Relaxed structures from a DFT study of amorphous Ni54Al36O10; melt-quenched

They can include metastable forms, forms that only their symmetry keeps from distorting, and reference structures, such as a clean host or a free molecule. Many lattices were held, and may come from another functional. Learned potentials proposed many of the starting structures, and made any amorphous part.

A cell of the glass (50 Al, 76 Ni and 14 O atoms), relaxed in PBEsol with its volume free:
140
Lattice="11.7784 0 0 0 11.7784 0 0 0 11.7784" pbc="T T T"
Ni 2.924 5.331 0.023
Ni 1.641 7.258 0.014
Al 5.937 3.541 0.119
Ni 1.975 3.215 0.156
O 11.139 5.563 0.328
Ni 2.948 9.282 0.299
Al 7.067 6.453 0.593
Ni 10.01 1.462 0.663
O 8.658 5.567 0.658
Ni 4.059 11.499 0.754
Al 5.147 9.057 0.979
Al 8.257 9.312 1.116
Ni 3.984 2.386 1.157
Al 0.076 4.039 1.176
Ni 7.862 2.277 1.252
Al 1.486 11.013 1.256
Ni 0.486 1.538 1.386
Ni 3.881 7.083 1.377
Al 5.934 1.016 1.47
O 11.659 8.196 1.511
Ni 8.126 11.749 1.454
O 7.651 7.757 1.742
Al 8.585 4.313 1.942
Al 11.291 6.446 1.948
Ni 10.902 11.197 1.91
Ni 3.926 4.602 2.049
Ni 1.963 5.899 2.295
Al 1.91 8.342 2.292
Ni 2.571 0.933 2.41
O 9.488 9.728 2.408
Ni 6.151 10.585 2.414
Ni 6.088 3.39 2.491
Ni 1.837 3.249 2.579
Ni 5.745 6.018 2.551
Ni 3.549 10.231 2.656
Ni 10.732 2.952 2.856
O 9.911 7.151 2.921
Al 9.636 0.942 3.134
Al 10.87 8.811 3.096
Ni 5.145 8.394 3.34
Ni 4.745 0.539 3.445
Al 8.12 7.125 3.396
Ni 0.282 4.866 3.518
Ni 1.037 10.317 3.47
Ni 7.153 0.625 3.685
Ni 0.364 0.867 3.672
Al 3.835 2.651 3.689
Ni 8.333 2.739 3.702
Al 8.308 10.428 3.699
Al 3.752 6.658 3.874
Ni 7.404 4.889 3.965
Ni 4.951 4.622 4.246
O 8.33 8.751 4.447
Al 2.733 11.703 4.495
Al 9.901 4.414 4.579
Ni 2.553 4.63 4.603
Ni 2.761 8.928 4.563
Ni 10.751 6.614 4.678
Al 5.113 10.307 4.712
Ni 6.195 2.623 4.75
Al 0.971 2.823 4.816
Ni 6.078 6.658 4.833
Al 1.346 6.784 4.854
Al 10.88 11.123 5.071
Ni 10.43 1.997 5.247
Ni 0.163 8.819 5.156
Al 6.948 8.65 5.709
Al 7.984 1.188 5.83
Ni 8.391 6.1 5.8
Al 4.989 0.934 5.873
Ni 0.333 4.902 5.922
Al 9.608 8.36 5.867
Ni 1.287 10.755 5.919
Ni 8.215 3.545 5.996
Ni 4.623 8.196 6.024
Ni 4.172 3.235 6.06
Al 6.203 4.701 6.235
Ni 3.985 5.816 6.251
Ni 6.706 10.985 6.65
Ni 3.864 10.77 6.849
Ni 11.396 7.064 6.93
Al 2.4 8.692 6.855
Al 2.073 1.004 6.978
Ni 2.154 3.857 7.005
Ni 10.038 4.674 7.053
Ni 11.351 0.356 7.204
Ni 6.273 2.48 7.249
Ni 6.433 6.911 7.295
Ni 10.998 9.593 7.274
Al 0.001 2.728 7.406
Ni 1.955 6.423 7.364
Ni 9.49 2.182 7.468
Ni 8.16 8.968 7.744
Al 9.062 11.199 7.651
Al 5.599 9.242 8.049
Al 9.109 6.669 8.107
Ni 4.865 4.583 8.223
Ni 1.458 10.456 8.171
Al 3.782 2.517 8.366
Al 7.992 3.969 8.433
Al 0.212 5.242 8.397
Ni 4.249 7.058 8.413
Al 5.601 0.326 8.525
O 7.504 5.758 8.633
Ni 7.817 1.218 8.785
Ni 3.228 0.238 8.941
Al 0.733 8.143 8.88
Ni 3.354 9.252 9.064
Ni 0.929 0.872 9.195
Ni 1.56 3.185 9.346
Ni 10.663 3.558 9.308
Al 2.802 5.275 9.278
Al 11.183 10.722 9.264
Ni 7.263 10.551 9.398
Ni 10.218 1.079 9.453
Ni 5.973 2.69 9.548
Al 6.11 6.094 9.766
O 9.559 6.889 9.858
O 8.881 4.154 10.128
Al 8.51 8.403 10.11
Ni 4.715 10.718 10.33
Ni 5.686 8.612 10.372
Ni 3.903 3.574 10.529
Al 1.954 10.619 10.45
O 0.33 8.07 10.623
Ni 0.741 4.944 10.7
Al 3.673 7.435 10.705
Al 4.436 1.308 10.803
Al 8.642 2.48 10.763
O 7.147 7.39 10.804
Al 0.001 2.231 10.931
Ni 6.831 0.986 11.005
Al 9.72 5.522 10.97
Al 8.973 11.476 10.97
O 6.239 5.204 11.325
Ni 2.169 0.972 11.404
Ni 11.568 11.552 11.373
O 9.452 8.867 11.601
Al 11.25 9.176 11.747
Ni 6.644 10.557 11.748

A cell of the glass (50 Al, 76 Ni and 14 O atoms), relaxed in PBEsol with its volume free:
140
Lattice="11.7638 0 0 0 11.7638 0 0 0 11.7638" pbc="T T T"
Ni 9.57 6.315 0.009
Ni 0.549 6.713 0.026
Ni 2.825 9.838 0.048
Ni 7.574 5.031 0.084
Ni 2.393 4.885 0.348
Al 6.102 0.474 0.389
Ni 6.669 2.815 0.383
O 8.89 9.629 0.546
Al 9.247 3.367 0.645
Ni 2.643 2.369 0.756
Ni 11.197 4.805 0.984
O 0.19 11.334 1.063
Ni 3.762 0.225 1.158
Ni 2.632 7.629 1.178
Ni 5.304 4.615 1.289
Al 6.697 6.753 1.263
O 6.476 8.609 1.294
O 11.386 8.608 1.312
Ni 5.314 10.176 1.278
Ni 10.523 1.559 1.364
Al 8.941 11.157 1.41
Al 1.302 0.732 1.916
Al 4.898 2.348 2.023
Ni 0.875 3.24 2.02
Ni 7.614 1.2 2.106
Al 10.965 7.027 2.121
Ni 8.97 5.373 2.171
Al 0.149 9.992 2.321
Ni 3.171 4.161 2.445
Ni 1.258 5.7 2.352
Al 7.165 3.961 2.456
Al 4.158 6.344 2.495
Al 3.378 9.772 2.474
O 10.193 10.597 2.797
O 1.785 10.909 2.881
Ni 9.196 2.812 3.039
Ni 5.018 0.269 3.16
Ni 2.813 1.949 3.194
Al 6.214 8.574 3.206
O 9.853 7.819 3.275
O 7.688 9.582 3.34
Al 10.808 4.403 3.516
Al 1.845 7.727 3.486
Al 9.834 0.604 3.596
Ni 6.48 6.123 3.564
Ni 11.726 2.02 3.754
O 0.587 8.979 3.754
Al 7.139 11.229 3.787
Ni 5.138 3.98 3.907
Al 9.345 9.404 4.008
Al 7.204 2.125 4.328
Al 1.586 3.831 4.274
Ni 4.091 8.074 4.317
Ni 2.754 5.794 4.384
Al 9.327 6.557 4.432
Al 2.664 11.571 4.413
Ni 0.205 6.2 4.521
Ni 8.127 4.462 4.627
O 8.825 11.299 4.702
Ni 4.881 10.278 4.756
Al 4.384 1.849 4.944
O 8.493 7.99 5.335
Ni 9.912 2.635 5.379
Al 4.786 5.944 5.352
O 10.455 9.541 5.438
Ni 1.947 1.815 5.511
Al 0.463 9.309 5.52
Ni 6.129 0.43 5.707
Al 11.588 0.73 5.716
Ni 3.447 3.82 5.935
Al 7.12 6.898 5.878
Ni 10.371 5.091 6.034
Ni 2.313 7.51 6.042
Al 5.95 3.614 6.21
Ni 1.318 5.294 6.291
Al 8.631 0.084 6.417
Al 3.351 9.607 6.544
Ni 1.589 11.26 6.525
Ni 7.949 2.345 6.589
Al 0.095 3.23 6.624
Al 6.342 9.751 6.624
Ni 3.843 0.267 6.684
Al 9.522 8.695 6.709
Ni 8.101 4.965 6.923
Ni 11.669 7.211 6.854
Ni 4.988 7.826 6.854
O 8.17 10.086 6.929
Ni 3.54 5.692 7.366
Ni 5.877 5.513 7.634
Ni 10.336 1.361 7.65
Ni 5.825 1.486 7.714
Ni 1.239 9.116 7.748
Ni 9.56 6.613 7.827
Al 2.178 1.652 7.862
Ni 2.042 4.014 8.04
Al 11.558 11.005 8.044
Ni 9.581 3.597 8.162
Ni 11.551 5.218 8.174
Ni 7.158 7.441 8.182
Ni 4.457 3.443 8.369
Ni 6.918 3.514 8.393
Al 1.781 6.863 8.361
Al 4.993 11.072 8.509
Al 8.133 1.415 8.823
Ni 10.568 8.957 8.811
Al 8.218 9.767 8.805
Ni 2.414 11.102 8.827
Ni 0.059 3.058 9.003
Ni 3.469 8.963 8.989
Al 4.736 6.933 9.153
Ni 4.014 1.269 9.335
Al 8.156 5.437 9.411
Ni 5.969 9.123 9.387
Ni 9.638 11.517 9.408
Ni 0.548 0.919 9.562
Ni 3.366 5.073 9.743
Al 10.921 6.782 9.798
Ni 8.725 7.724 9.924
Ni 6.138 1.921 10.062
Ni 2.251 2.807 10.099
Al 1.187 9.242 10.142
Ni 6.994 11.353 10.051
Ni 5.88 4.653 10.182
Al 1.03 4.974 10.229
Ni 10.203 1.943 10.279
Ni 8.176 3.253 10.322
Ni 10.363 4.413 10.375
Ni 6.605 6.971 10.632
Ni 2.535 7.243 10.592
O 11.296 9.809 10.752
Ni 4.628 10.924 10.792
Al 2.46 0.455 10.96
Al 4.34 3.219 11.14
Al 11.184 11.603 11.231
Al 4.596 8.475 11.333
Ni 8.448 0.999 11.482
Al 0.32 2.709 11.526
Al 7.333 9.233 11.459
Ni 4.436 6.173 11.626
Al 10.249 8.632 11.667

A cell of the glass (50 Al, 76 Ni and 14 O atoms), relaxed in PBEsol with its volume free:
140
Lattice="11.8102 0 0 0 11.8102 0 0 0 11.8102" pbc="T T T"
Ni 9.271 4.187 0.219
O 9.866 11.001 0.398
Al 8.113 11.194 0.374
Ni 0.799 5.643 0.521
Al 1.768 10.2 0.502
Ni 4.261 7.704 0.581
Ni 1.81 7.821 0.58
Ni 11.283 8.271 0.732
O 4.735 1.592 0.824
O 1.795 1.992 0.819
Al 8.841 8.341 0.822
O 3.2 11.22 0.985
Al 6.857 4.121 1.131
O 7.608 9.66 1.132
O 7.433 0.687 1.256
Al 2.016 3.726 1.276
Al 5.737 9.595 1.339
Ni 8.353 2.311 1.423
Al 10.468 6.128 1.416
Ni 4.469 4.633 1.602
Ni 8.152 6.186 1.581
O 11.292 0.829 1.764
Al 5.836 6.616 1.934
Al 1.231 0.892 2.143
Al 10.613 10.927 2.078
Al 2.841 6.339 2.301
Al 4.54 2.403 2.371
Ni 0.63 9.383 2.368
Ni 11.703 4.417 2.586
Ni 2.9 8.72 2.644
Al 9.077 4.115 2.698
Ni 0.477 7.057 2.669
Al 3.808 11.308 2.748
Al 10.507 1.994 2.84
Al 6.972 0.704 2.924
Ni 10.176 8.444 2.857
Ni 8.179 10.18 3.188
Ni 2.814 4.127 3.394
Al 7.87 7.781 3.421
Ni 6.447 3.243 3.523
Ni 5.157 8.297 3.459
Ni 2.779 1.614 3.729
Ni 7.235 5.457 3.663
Ni 5.788 10.547 3.708
Ni 1.75 10.993 3.701
Ni 9.885 5.972 3.791
Ni 4.688 5.525 3.869
Ni 8.503 2.105 4.067
Ni 9.643 0.046 4.213
Al 0.973 3.019 4.218
Ni 11.37 10.191 4.329
Ni 5.211 1.084 4.393
Al 0.681 5.654 4.513
Ni 0.241 0.813 4.599
Al 1.376 8.657 4.588
Ni 10.592 3.447 4.786
Ni 3.609 9.678 4.792
Al 4.44 3.288 4.998
Ni 11.034 7.637 4.978
Al 9.313 9.357 5.076
Al 6.03 6.903 5.161
Al 3.427 7.195 5.24
Al 7.508 11.611 5.327
Al 3.219 0.193 5.415
Al 8.433 4.136 5.379
Ni 6.968 9.139 5.367
Ni 8.372 6.732 5.543
Ni 2.806 4.991 5.654
Ni 6.166 4.672 5.762
Ni 6.835 2.278 5.852
Ni 2.367 2.431 6.05
Ni 1.259 10.873 6.042
Ni 5.284 11.018 6.116
Ni 9.205 1.468 6.298
Ni 10.712 11.438 6.303
Ni 0.61 4.181 6.402
Al 10.436 5.76 6.479
Ni 1.044 6.954 6.542
Ni 4.952 8.513 6.525
Al 11.52 9.23 6.661
Al 0.057 1.713 6.807
Al 4.943 1.592 7.105
Ni 9.528 8.048 7.107
Al 3.179 10.046 7.19
Ni 8.697 10.328 7.184
Ni 10.176 3.491 7.273
Ni 4.805 5.982 7.307
Ni 3.792 3.69 7.46
Ni 8.04 5.079 7.481
Al 7.028 7.454 7.48
Ni 7.133 0.413 7.64
Ni 2.512 0.647 7.633
Ni 6.514 9.854 7.746
Ni 3.065 7.605 7.753
Al 8.038 2.662 8.049
Ni 6.045 3.826 7.965
Al 2.235 5.383 8.004
Ni 0.459 11.372 8.238
Ni 1.604 2.911 8.304
Ni 1.332 9.051 8.318
Al 9.733 0.21 8.422
Ni 11.662 4.983 8.541
Ni 4.791 11.535 8.492
Al 11.443 7.385 8.602
Ni 10.637 9.732 8.85
Ni 9.151 6.536 8.88
Ni 4.605 9.099 8.853
Ni 3.744 2.033 9.208
Ni 6.496 5.938 9.206
Al 8.477 8.896 9.203
Ni 6.09 1.808 9.397
Al 10.972 2.684 9.418
Ni 2.598 10.763 9.428
Ni 9.254 4.217 9.501
Ni 4.134 6.655 9.626
Al 4.496 4.324 9.716
Ni 1.479 6.629 9.976
Al 6.447 10.914 10.008
O 10.195 1.087 10.055
O 0.75 2.586 10.281
Ni 7.068 3.812 10.349
O 3.115 0.644 10.443
Al 1.493 4.304 10.38
Al 2.913 8.538 10.378
O 7.176 9.24 10.406
Ni 0.501 8.893 10.523
O 7.882 0.094 10.574
Al 5.895 7.925 10.585
Ni 10.131 7.951 10.608
Al 10.867 5.618 10.656
Al 8.493 1.889 10.766
Al 10.956 11.079 10.77
Al 8.152 6.055 10.999
Al 1.573 1.236 11.051
Ni 5.664 5.663 11.493
O 0.728 11.572 11.535
Ni 5.139 3.089 11.556
Ni 3.146 5.508 11.611
Al 4.34 0.22 11.663
O 5.642 10.838 11.7
